Simulation summary

Compound	Symmetry	Theory	Result
manganese nickel cadmium antimonide Mn2NiCdSb2	No. 160	PBEsol	lattice parameter a 3.988 Å; lattice parameter c 26.11 Å; ρ_calc 7.266 g cm⁻³; mean distance to the closest neighbouring atom 2.568 Å
InAl3O6	Cm	SevenNet-l3i5 (machine-learned potential)	volume per atom 10.8 Å3/atom